MACE-MPA-0+D3(BJ) (machine-learned potential) gives Mg2GeSiN4 [I-4] an elastic modulus C44 of 163.9 GPa, an isotropic Poisson ratio (VRH) of 0.268, a polycrystalline longitudinal elastic wave velocity vl of 8.672 km s⁻¹, a polycrystalline shear wave velocity of 4.882 km s⁻¹ and a Debye temperature from elastic constants of 723.2 K.